Task: estimate the r²SCAN result for hexagonal AuGeSc (space group P63mc) (remark: doubtful: the average over energy may be far from the value at the Fermi level itself, and can even change the other way).
Answer: density of states within about 0.4 eV of the Fermi level 0.392 states/eV per atom

Task: estimate the LDA result for trigonal ordered Sn0.25Ge0.75 (space group P3m1) (remark: doubtful: the average over energy may be far from the value at the Fermi level itself, and can even change the other way).
Answer: density of states within about 0.4 eV of the Fermi level 0.102 states/eV per atom

Q: What does PBE give for tetragonal CSi7 (space group P-4m2)?
A: The density of states within about 0.4 eV of the Fermi level is 0.061 states/eV per atom.

Task: estimate the PBE result for monoclinic Pt3Si4Ti (space group Pm).
Answer: density of states within about 0.4 eV of the Fermi level 0.505 states/eV per atom

Q: What does vdW-DF2 give for Cu3RhCo2Al6 (space group Cmmm)?
A: The density of states within about 0.4 eV of the Fermi level is 0.459 states/eV per atom and the spin polarisation near the Fermi level is -14.54 %.

Task: estimate the PBE+D3(BJ) result for a neutral missing Te atom in trigonal ordered SnSSe0.5Te0.5 (space group P3m1) (24-atom cell).
Answer: density of states within about 0.4 eV of the Fermi level 0.308 states/eV per atom

Q: What does PBEsol give for TaMoN2 (space group P3m1)?
A: The density of states within about 0.4 eV of the Fermi level is 0.367 states/eV per atom.

Q: What does r²SCAN give for NbWS3Se (space group P3m1)?
A: The density of states within about 0.4 eV of the Fermi level is 0.369 states/eV per atom.

Task: estimate the LDA result for a neutral missing Ta atom in trigonal ordered Ta0.5Nb0.5S1.5Se0.5 (space group P3m1) (24-atom cell) (remark: doubtful).
Answer: density of states within about 0.4 eV of the Fermi level 0.529 states/eV per atom

Task: estimate the PBEsol result for orthorhombic Al6Fe (space group Cmcm).
Answer: density of states within about 0.4 eV of the Fermi level 0.335 states/eV per atom

Task: estimate the BLYP result for trigonal BMoW (space group P3m1).
Answer: density of states within about 0.4 eV of the Fermi level 0.412 states/eV per atom

Q: What does r²SCAN give for bct elemental tin (space group I4/mmm)?
A: The density of states within about 0.4 eV of the Fermi level is 0.522 states/eV per atom.

Task: estimate the PBE+D3(BJ) result for hexagonal Mo3S8V (space group P-6m2).
Answer: density of states within about 0.4 eV of the Fermi level 0.157 states/eV per atom, spin polarisation near the Fermi level -22.10 % and largest spin moment on one atom 0.726 μB

Task: estimate the PBEsol+D3(BJ) result for bcc elemental sodium (remark: doubtful).
Answer: density of states within about 0.4 eV of the Fermi level 0.481 states/eV per atom

Q: What does PBE+D3(BJ) give for P incorporated on the Se sublattice in trigonal ordered HfSe0.5Te1.5 (space group P3m1) (1 in 4)?
A: The density of states within about 0.4 eV of the Fermi level is 0.408 states/eV per atom.

Q: What does PBE give for Si incorporated on the Al sublattice (next to 1 Ag, 6 Al, 4 Ni and 3 Ru) in rhombohedral AgAl4Ni2Ru (space group R-3m) (25% Si)?
A: The density of states within about 0.4 eV of the Fermi level is 0.357 states/eV per atom.

Q: What does PBEsol give for a neutral native Ni interstitial in cubic CoNi3Si8 (space group Pm-3m) (24-atom cell)?
A: The density of states within about 0.4 eV of the Fermi level is 0.231 states/eV per atom.

Task: estimate the PBEsol result for antiperovskite Ca3GeN.
Answer: density of states within about 0.4 eV of the Fermi level 0.678 states/eV per atom, shear modulus (Hill average) 40.82 GPa, Young's modulus (Hill average) 99.94 GPa, elastic constant C11 108.7 GPa, elastic constant C12 36.22 GPa and elastic constant C44 44.19 GPa

Task: estimate the r²SCAN result for trigonal N3NbTaV (space group P3).
Answer: density of states within about 0.4 eV of the Fermi level 0.197 states/eV per atom

Q: What does PBEsol give for MoW3Pt6Au6 (space group I4mm)?
A: The density of states within about 0.4 eV of the Fermi level is 1.456 states/eV per atom.

Task: estimate the r²SCAN result for a neutral P-on-Nb antisite defect (site 1 of 3) in monoclinic ordered Ta0.25Nb0.75As0.25P0.75 (space group Cm) (24-atom cell).
Answer: density of states within about 0.4 eV of the Fermi level 0.364 states/eV per atom

Task: estimate the PBE+D3 result for B substituting for C (site 2 of 2) in Pb3C2Ge (space group P3m1) (25% B).
Answer: density of states within about 0.4 eV of the Fermi level 0.256 states/eV per atom

Q: What does PBE give for orthorhombic Ag3Au3Sn2 (space group Amm2) (remark: doubtful)?
A: The density of states within about 0.4 eV of the Fermi level is 0.309 states/eV per atom.

Task: estimate the r²SCAN+SOC result for monoclinic ordered Hf0.4Zr0.6N (space group C2/m).
Answer: density of states within about 0.4 eV of the Fermi level 0.317 states/eV per atom

Task: estimate the rev-vdW-DF2 result for Sb incorporated on the S sublattice in monoclinic HfSSe3Ta (space group Cm) (16.7% Sb).
Answer: density of states within about 0.4 eV of the Fermi level 0.356 states/eV per atom

Task: estimate the SCAN result for a neutral missing Ge atom (site 4 of 6) in trigonal CGe6Sn (space group P3m1) (32-atom cell).
Answer: density of states within about 0.4 eV of the Fermi level 0.225 states/eV per atom

Q: What does r²SCAN give for Al incorporated on the Ir sublattice in pyrite iridium dioxide (12.5% Al)?
A: The density of states within about 0.4 eV of the Fermi level is 0.558 states/eV per atom.

Task: estimate the PBE result for a neutral missing Si atom in trigonal ordered Sn0.125Ge0.75Si0.125 (space group P3m1) (32-atom cell).
Answer: density of states within about 0.4 eV of the Fermi level 0.207 states/eV per atom

Q: What does PBE give for a neutral missing Ti atom in tetragonal IrO4Ti (space group I-4m2) (30-atom cell)?
A: The density of states within about 0.4 eV of the Fermi level is 0.582 states/eV per atom.

Q: What does WC give for Hf2TiN3 (space group C2/m)?
A: The density of states within about 0.4 eV of the Fermi level is 0.367 states/eV per atom.

Task: estimate the PBEsol result for Co incorporated on the Ni sublattice (next to 4 Fe, 4 Ni and 4 Pd) in orthorhombic Fe2MnNi5Pd4 (space group Pmm2) (5% Co).
Answer: density of states within about 0.4 eV of the Fermi level 0.829 states/eV per atom, spin polarisation near the Fermi level -40.09 %, net spin moment of the cell 57.79 μB and largest spin moment on one atom 3.425 μB

Q: What does PBE give for a neutral missing C atom in rhombohedral COTi2 (space group R-3m) (28-atom cell)?
A: The density of states within about 0.4 eV of the Fermi level is 0.489 states/eV per atom.